Calculated properties

We ran r²SCAN on Mg2CdSn2S5 [I4/mmm] (remark: doubtful: it includes the strain energy of another functional's geometry) and found that its energy of formation is -0.9 eV per atom.

When NiCuAl6 [P-6m2] is calculated with GGA-PBEsol (remark: doubtful: it includes the strain energy of another functional's geometry), the energy of formation is -0.1 eV per atom.

We ran GGA-PBE on AuBiO2 [P3m1] (remark: doubtful: it includes the strain energy of another functional's geometry) and found that its energy of formation is -0.3 eV per atom.

When Mn2Ni4MgSi [R-3m] is calculated with SevenNet-l3i5 (machine-learned potential), the energy of formation is -0.3 eV per atom.

When SnO2 [P3_221] is calculated with r²SCAN, the energy of formation is -1.4 eV per atom. In the lab, SnO2 (tetragonal, P42/mnm) shows a formation enthalpy of -580.7 kJ/mol (298 K).

We ran r²SCAN+D3(BJ) on Mo3WS8 [Imm2] and found that its energy of formation is -1.0 eV per atom.

When Na2MgSiO4 [C2221] is calculated with LAK (remark: doubtful: it includes the strain energy of another functional's geometry), the energy of formation is -2.7 eV per atom.

We ran GGA-PBE on Mg3SnO4 [Cmmm] and found that its energy of formation is -2.1 eV per atom.

When ScLa2AlO6 [R3] is calculated with r²SCAN, the energy of formation is -3.4 eV per atom.

We ran SevenNet-0 (machine-learned potential) on BiIn2GaSe6 [R3] and found that its energy of formation is -0.4 eV per atom.

When Ru3Si [Fm-3m] is calculated with GGA-PBEsol (remark: doubtful: it includes the strain energy of another functional's geometry), the energy of formation is 0.0 eV per atom.

We ran GGA-PBEsol on WTiO4 [Pnc2] and found that its energy of formation is -2.5 eV per atom.

We ran GGA-PBEsol on TiVMn2B2 [Fmm2] and found that its energy of formation is -0.5 eV per atom.

We ran GGA-PBE on KSnPBr2 [P-6m2] and found that its energy of formation is -0.7 eV per atom.

When InAl2As2P [P3m1] is calculated with PET-OMAD-S (machine-learned potential), the energy of formation is -0.4 eV per atom.

When BiTaO4 [I4_1/amd] is calculated with GGA-PBE (remark: doubtful: it includes the strain energy of another functional's geometry), the energy of formation is -2.1 eV per atom.